Simulation summary

bare Pt(111), reaction Si(nPr)(OMe)3 → C6H15O3Si* + H* (by C-H scission; Si(nPr)(OMe)3 = trimethoxy(propyl)silane), 1.07 nm² cell
functional: r2SCAN+rVV10
remark: its electronic state is in doubt
QTAIM charge of the reacting Pt atom at the transition state: 0.01 e
QTAIM charge of the reacting C atom at the transition state: -0.87 e
QTAIM charge of the reacting H atom at the transition state: 0.10 e